Calculated properties

Crystal  System  Functional  Remark  Result
a-InGaZnO4 at a low density of 4.75 g/cm³  O atom (of those within 4 Å) whose 1s level changes most at an O vacancy (charge +2)  r2SCAN with a full core hole  such values missed their lab check; a learned potential made the glass; some sites aren't minima in HSE06; some sites include a lasting rearrangement of the glass  scatter (1σ) of the centroid of the O K-edge absorption (over 36 sites) 0.25 eV; centroid of the O K-edge absorption (over 528 to 548 eV, with 1 eV broadening, calibrated to ZnO's measured peak, mean over the 3 sites where it's bonded to 2 Ga and 1 Zn) 538.52 eV; centroid of the O K-edge absorption (over 528 to 548 eV, with 1 eV broadening, calibrated to ZnO's measured peak, mean over the 5 sites where it's bonded to 2 In and 1 Ga) 538.37 eV; centroid of the O K-edge absorption (over 528 to 548 eV, with 1 eV broadening, calibrated to ZnO's measured peak, mean over the 3 sites where it's bonded to 3 In and 1 Zn) 538.09 eV; centroid of the O K-edge absorption (over 528 to 548 eV, with 1 eV broadening, calibrated to ZnO's measured peak, mean over the 6 sites where it's bonded to 1 In and 2 Ga) 538.55 eV; centroid of the O K-edge absorption (over 528 to 548 eV, with 1 eV broadening, calibrated to ZnO's measured peak, mean over the 5 sites where it's bonded to 1 In, 1 Ga and 1 Zn) 538.55 eV
Ga-Zn-O in the amorphous phase (Ga:Zn at. ratio 2:1)  random O atom, without defects  r2SCAN with a full core hole  such values missed their lab check; a learned potential made the glass  scatter (1σ) of the centroid of the O K-edge absorption (over 64 sites) 0.20 eV; centroid of the O K-edge absorption (over 528 to 548 eV, with 1 eV broadening, calibrated to ZnO's measured peak, mean over the 30 sites where it's bonded to 2 Ga and 1 Zn) 538.74 eV; centroid of the O K-edge absorption (over 528 to 548 eV, with 1 eV broadening, calibrated to ZnO's measured peak, mean over the 4 sites where it's bonded to 2 Ga and 2 Zn) 538.76 eV; centroid of the O K-edge absorption (over 528 to 548 eV, with 1 eV broadening, calibrated to ZnO's measured peak, mean over the 18 sites where it's bonded to 3 Ga) 538.85 eV; centroid of the O K-edge absorption (over 528 to 548 eV, with 1 eV broadening, calibrated to ZnO's measured peak, mean over the 7 sites where it's bonded to 1 Ga and 2 Zn) 538.68 eV; centroid of the O K-edge absorption (over 528 to 548 eV, with 1 eV broadening, calibrated to ZnO's measured peak, mean over the 4 sites where it's bonded to 1 Ga and 3 Zn) 538.64 eV
amorphous Ga-Zn oxide (Ga:Zn = 1:1)  O atom (of those within 4 Å) whose 1s level changes most at an O vacancy (charge 0)  LAK with a full core hole on r2SCAN geometries  such values missed their lab check; a learned potential made the glass; some sites include a lasting rearrangement of the glass  scatter (1σ) of the centroid of the O K-edge absorption (over 32 sites) 0.19 eV; centroid of the O K-edge absorption (over 528 to 548 eV, with 1 eV broadening, calibrated to ZnO's measured peak, mean over the 10 sites where it's bonded to 2 Ga and 1 Zn) 538.62 eV; centroid of the O K-edge absorption (over 528 to 548 eV, with 1 eV broadening, calibrated to ZnO's measured peak, mean over the 6 sites where it's bonded to 2 Ga and 2 Zn) 538.82 eV; centroid of the O K-edge absorption (over 528 to 548 eV, with 1 eV broadening, calibrated to ZnO's measured peak, mean over the 4 sites where it's bonded to 3 Ga) 538.76 eV; centroid of the O K-edge absorption (over 528 to 548 eV, with 1 eV broadening, calibrated to ZnO's measured peak, mean over the 6 sites where it's bonded to 1 Ga and 2 Zn) 538.65 eV; centroid of the O K-edge absorption (over 528 to 548 eV, with 1 eV broadening, calibrated to ZnO's measured peak, mean over the 5 sites where it's bonded to 1 Ga and 3 Zn) 538.57 eV